Simulation summary

With PET-OMat-S (machine-learned potential), we obtain for Sr3Au2Sn2 in C2/m (remark: without LO-TO splitting) a highest optical phonon frequency at Γ of 145 cm-1.

Calculations on the SrIrGe3 (100) surface in I4mm, No. 107 (13.3 Å film) with HSE yield a theoretical electronic band gap of 0.0 eV.

Calculations on the (100) surface of BaRhPdSb2 in P4/nmm (9.4 Å film) with r²SCAN yield a surface energy σ of 0.7 J/m2.

Calculations on the HfFe6Sn6 (10-11) surface in P6/mmm, No. 191 (12.2 Å film) with r²SCAN (remark: not the ground state) yield a N(E) within ~0.2 eV of EF of 0.485 states/eV per atom, a spin polarization near the Fermi level of -22.25 % and a maximum site-projected spin moment of 2.954 μB.

With PBEsol+DMFT, we obtain for a two-dimensional structure of HfZrV2Se8 in C2/m, No. 12 (2 layers) a theoretical electronic band gap of 0.0 eV.

In the lab, Cr (Im-3m) shows a mean surface energy of 2.3 J/m² (at the melting point). Calculations on the A15 chromium (001) surface (12.9 Å film) with r²SCAN yield a surface energy σ of 3.8 J/m2.

Calculations on the As_Si defect (site 2 of 3) in GeSi6 in I4_1/amd, No. 141 (8.33% As) with HSE yield a theoretical maximum gap around the Fermi energy of 0.526 eV and a theoretical occupied-unoccupied gap of 0.000 eV.

With HSE, we obtain for the P_Se defect (3-fold site) in LaRh6Se8 in R-3, No. 148 (1 in 16) a N(E) within ~0.4 eV of EF of 0.330 states/eV per atom.

Calculations on Sc8C2N3 in C2/m, No. 12 with GGA-PBEsol yield a Debye temperature derived from elastic moduli of 650.5 K.

With r²SCAN+rVV10, we obtain for the Ti6MoCo5 (010) surface in Cmmm, No. 65 (18.8 Å film) a work function Φ of 4.4 eV.

Calculations on a two-dimensional structure of Ni2PTe2 in P6_3/mmc, No. 194 (1 layer) with rVV10 yield a N(E) within ~0.2 eV of EF of 0.604 states/eV per atom.

With GGA-PBEsol, we obtain for the Sn_Si defect in LaPd2Al4Si in P4/nmm, No. 129 (1 in 4) a substitution energy of 0.5 eV.

With HSE, we obtain for the Ga_Co defect in CoNi3Al4 in C2/m, No. 12 (1 in 4) a N(E) within ~0.4 eV of EF of 0.231 states/eV per atom, a spin polarization near the Fermi level of -2.97 %, a total spin magnetic moment of the cell of 5.571 μB and a maximum site-projected spin moment of 1.589 μB.

With TASK, we obtain for the P_S defect (next to 2 S) in KTlS3 in Cc, No. 9 (1 in 24) a total spin magnetic moment of the cell of 1 μB and a maximum site-projected spin moment of 0.249 μB.

Calculations on the S_Se defect in La2AsSe in P4/mmm, No. 123 (1 in 8) with r²SCAN yield a substitution energy of -0.3 eV.

Calculations on MgYPd4Sn2 in R-3m with MACE-MPA-0 (machine-learned potential) yield a V/N of 18 Å³ per atom.